La$_{3}$Co$_{4}$ in Immm
functional: r2SCAN
Bader volume averaged over La sites: 24.2 Å^3
Bader volume averaged over Co sites: 20.2 Å^3

Ti$_{4}$Ir$_{3}$Cu in Fmmm
functional: r2SCAN
Bader volume averaged over Ti sites: 9.3 Å^3
Bader volume averaged over Ir sites: 22.1 Å^3
Bader volume averaged over Cu sites: 14.1 Å^3